Calculated properties

Task: estimate the r2SCAN+rVV10 on rescaled PBEsol geometries result for F atom adsorption on the (110) surface of AlRu in Pm-3m, no. 221 (vicinal (5 4 -1), unreconstructed, [1-11] step direction, terrace width 10.9 Å, F in the middle of the terrace (1 Al + 1 Ru of the terrace), 10.3 Å of step per F) (remark: not checked against measurements; run without spin, though a magnetic state may lie lower).
Answer: relative energy ΔE with respect to the most favorable terrace site 0.00 eV